Simulation summary

Compound	Symmetry	Functional	Computed E_g^dir [eV]	Calculated density [g/cm³]	E_hull (compound itself excluded from the hull) [meV per atom]
orthorhombic TiCs2TeSe2	Cmcm	HSEsol	1.65	4.67	-28